Computed values

The reaction [C6H6N]* + HfCl4 → Cl* + [C6H6N]HfCl3 at a full inhibitor layer of aniline (bound by aniline + OH* → C6H6N* + H2O; 4.6 per nm²) on surface-hydroxylated (-111)-oriented monoclinic HfO2 carrying 2.3 terminally bound and 2.3 bridged OH per nm² (A = 1.31 nm², P = 10 Pa) was studied in transition-state theory on ωB97M-V//r2SCAN+rVV10 (remark: not checked against measurements; a higher saddle may lie on the way; an unconfirmed saddle; with estimated vibrations), where its log10 of the net rate per site in s⁻¹, ignoring competing reactions (150 °C) equals -27.5, its log10 of the net rate per site in s⁻¹, ignoring competing reactions (250 °C) equals -22.5 and its log10 of the net rate per site in s⁻¹, ignoring competing reactions (350 °C) equals -19.1.